DFT results

transition-state theory with Eckart tunneling on r2SCAN-D4//ωB97X-D3(BJ) predicts that the gas-phase oxidative addition IrCp(CO) + CH4 → IrH(CH3)Cp(CO) (remark: the same calculation in ωB97M-V missed its lab check on rates; needs a change of spin, so may be far slower; may be far slower at low pressure; a path in another spin may be far faster; strong spin-orbit coupling is left out) has a log₁₀ k_∞ at 100 °C (triplet PES, k_∞ in cm³ molec⁻¹ s⁻¹) of -29.9, a log₁₀ k_∞ at 200 °C (triplet PES, k_∞ in cm³ molec⁻¹ s⁻¹) of -26.1, a log₁₀ k_∞ at 300 °C (triplet PES, k_∞ in cm³ molec⁻¹ s⁻¹) of -23.6 and a log₁₀ k_∞ at 400 °C (triplet PES, k_∞ in cm³ molec⁻¹ s⁻¹) of -21.8.
transition-state theory with Eckart tunneling on ωB97M-V//ωB97X-D3(BJ) gives the gas-phase reaction Hf(CH3)2Cp2 + Si(O)(OSiH3)2 → Hf(OSi(OSiH3)2(cyclo[CHCHCHCHCH]))(CH3)2Cp (second reactant: a molecular model of a silanone, which is an Si=O; surface modeled: silica) (remark: not checked against measurements; overstated, as the saddle lies below the reactants) a log10(k_∞/cm³ molecule⁻¹ s⁻¹) at 100 °C of -14.9, a log10(k_∞/cm³ molecule⁻¹ s⁻¹) at 200 °C of -15.2, a log10(k_∞/cm³ molecule⁻¹ s⁻¹) at 300 °C of -15.5 and a log10(k_∞/cm³ molecule⁻¹ s⁻¹) at 400 °C of -15.6.
transition-state theory with Eckart tunneling on PW6B95-D3(BJ)//ωB97X-D3(BJ) gives the gas-phase ligand exchange Ni(CH2CHCH2)Cp + SiH3N(CH3)2 → Ni(N(CH3)2)Cp + SiH3CH2CHCH2 (remark: not checked against measurements; needs a change of spin, so may be far slower) a log₁₀ k_∞ at 100 °C (triplet PES, k_∞ in cm³ molec⁻¹ s⁻¹) of -31.2, a log₁₀ k_∞ at 200 °C (triplet PES, k_∞ in cm³ molec⁻¹ s⁻¹) of -27.9, a log₁₀ k_∞ at 300 °C (triplet PES, k_∞ in cm³ molec⁻¹ s⁻¹) of -25.7 and a log₁₀ k_∞ at 400 °C (triplet PES, k_∞ in cm³ molec⁻¹ s⁻¹) of -24.1.
transition-state theory with Eckart tunneling on ωB97M-V//ωB97X-D3(BJ) gives the gas-phase reaction TiCl4 + C6H5OH → Ti(OC6H5)Cl3 + HCl (second reactant: a molecular model of a phenolic hydroxyl; surface modeled: an oxidised carbon mask, or a resist) (remark: not checked against measurements) a log10(k_∞/cm³ molecule⁻¹ s⁻¹) at 100 °C of -19.3, a log10(k_∞/cm³ molecule⁻¹ s⁻¹) at 200 °C of -18.4, a log10(k_∞/cm³ molecule⁻¹ s⁻¹) at 300 °C of -17.7 and a log10(k_∞/cm³ molecule⁻¹ s⁻¹) at 400 °C of -17.2.
transition-state theory with Eckart tunneling on PW6B95-D3(BJ)//ωB97X-D3(BJ) predicts that the gas-phase reaction HfCl4 + HOSiH2OSiH2OH → Hf(OSiH2OSiH2OH)Cl3 + HCl (second reactant: a molecular model of a pair of neighbouring silanols; surface modeled: silica) (remark: not checked against measurements; a proton relay through the neighboring OH wasn't searched, and can be far lower; another of the model's groups binds in the highest saddle, which may lie too low; overstated, as the saddle lies below the reactants) has a log10(k_∞/cm³ molecule⁻¹ s⁻¹) at 100 °C of -9.6, a log10(k_∞/cm³ molecule⁻¹ s⁻¹) at 200 °C of -10.0, a log10(k_∞/cm³ molecule⁻¹ s⁻¹) at 300 °C of -10.9 and a log10(k_∞/cm³ molecule⁻¹ s⁻¹) at 400 °C of -11.6.
transition-state theory with Eckart tunneling on r2SCAN-D4//ωB97X-D3(BJ) predicts that the homogeneous gas reaction TaBr₅ + CH₃ → TaBr₄ + CH₃Br (abstraction route) (remark: not checked against measurements; strong spin-orbit coupling is left out) has a log10(k_∞/cm³ molecule⁻¹ s⁻¹) at 100 °C of -14.5, a log10(k_∞/cm³ molecule⁻¹ s⁻¹) at 200 °C of -14.1, a log10(k_∞/cm³ molecule⁻¹ s⁻¹) at 300 °C of -13.8 and a log10(k_∞/cm³ molecule⁻¹ s⁻¹) at 400 °C of -13.6.
transition-state theory with Eckart tunneling on r2SCAN-D4//ωB97X-D3(BJ) gives the gas-phase ligand exchange MoO2Br2 + AlH3 → MoH(O)2Br + AlH2Br (remark: not checked against measurements; in ωB97M-V at 300 °C it's limited by collisions, so only an upper bound; overstated, as the saddle lies below the reactants) a log10(k_∞/cm³ molecule⁻¹ s⁻¹) at 100 °C of -9.4, a log10(k_∞/cm³ molecule⁻¹ s⁻¹) at 200 °C of -9.3, a log10(k_∞/cm³ molecule⁻¹ s⁻¹) at 300 °C of -9.3 and a log10(k_∞/cm³ molecule⁻¹ s⁻¹) at 400 °C of -9.4.
transition-state theory with Eckart tunneling on PBE0-D3(BJ)//ωB97X-D3(BJ) predicts that the gas-phase reaction Si(CH3)3(OCH3) + cyclo[CH2SiH2CH2SiH2] → Si(CH3)3(CH2SiH2CH2SiH2OCH3) (second reactant: a molecular model of a carbosilane ring of two Si; surface modeled: a low-k organosilicate) (remark: not checked against measurements) has a log10(k_∞/cm³ molecule⁻¹ s⁻¹) at 100 °C of -39.1, a log10(k_∞/cm³ molecule⁻¹ s⁻¹) at 200 °C of -34.2, a log10(k_∞/cm³ molecule⁻¹ s⁻¹) at 300 °C of -31.1 and a log10(k_∞/cm³ molecule⁻¹ s⁻¹) at 400 °C of -28.8.
transition-state theory with Eckart tunneling on PW6B95-D3(BJ)//ωB97X-D3(BJ) gives the gas-phase abstraction MoH2Cp2 + OH → MoHCp2 + H2O (remark: not checked against measurements; overstated, as the saddle lies below the reactants) a log10(k_∞/cm³ molecule⁻¹ s⁻¹) at 100 °C of -9.4, a log10(k_∞/cm³ molecule⁻¹ s⁻¹) at 200 °C of -9.7, a log10(k_∞/cm³ molecule⁻¹ s⁻¹) at 300 °C of -10.1 and a log10(k_∞/cm³ molecule⁻¹ s⁻¹) at 400 °C of -10.4.
transition-state theory with Eckart tunneling on PW6B95-D3(BJ)//ωB97X-D3(BJ) predicts that the insertion channel of the gas-phase SiF₂ + MoO₂Br₂ reaction leading to MoO₂(SiBrF₂)Br (remark: the same calculation in ωB97M-V missed its lab check on rates; a lower saddle may exist; part of the path wasn't followed, so the barrier may be higher; may be far slower at low pressure) has a log10(k_∞/cm³ molecule⁻¹ s⁻¹) at 100 °C of -14.6, a log10(k_∞/cm³ molecule⁻¹ s⁻¹) at 200 °C of -14.5, a log10(k_∞/cm³ molecule⁻¹ s⁻¹) at 300 °C of -14.5 and a log10(k_∞/cm³ molecule⁻¹ s⁻¹) at 400 °C of -14.5.
transition-state theory with Eckart tunneling on r2SCAN-D4//ωB97X-D3(BJ) (ωB97X-V for some structures) predicts that the gas-phase oxidative addition Ru(PhEt) + H2O → RuH(PhEt)(OH) (PhEt: ethylbenzene) (remark: the same calculation in ωB97M-V missed its lab check on rates; needs a change of spin, so may be far slower; may be far slower at low pressure) has a base-10 logarithm of the bimolecular rate constant in cm³ molecule⁻¹ s⁻¹ for the singlet path at 100 °C in the high-pressure limit of -13.1, a base-10 logarithm of the bimolecular rate constant in cm³ molecule⁻¹ s⁻¹ for the singlet path at 200 °C in the high-pressure limit of -13.3, a base-10 logarithm of the bimolecular rate constant in cm³ molecule⁻¹ s⁻¹ for the singlet path at 300 °C in the high-pressure limit of -13.3 and a base-10 logarithm of the bimolecular rate constant in cm³ molecule⁻¹ s⁻¹ for the singlet path at 400 °C in the high-pressure limit of -13.3.
transition-state theory with Eckart tunneling on r2SCAN-D4//ωB97X-D3(BJ) gives the gas-phase protolysis Ru(EtCp)2 + HCl → Ru(EtCp)Cl + EtCpH (EtCpH: 1-ethylcyclopentadiene) (remark: the same calculation in ωB97M-V missed its lab check on rates) a log10(k_∞/cm³ molecule⁻¹ s⁻¹) at 100 °C of -30.9, a log10(k_∞/cm³ molecule⁻¹ s⁻¹) at 200 °C of -26.1, a log10(k_∞/cm³ molecule⁻¹ s⁻¹) at 300 °C of -23.8 and a log10(k_∞/cm³ molecule⁻¹ s⁻¹) at 400 °C of -22.2.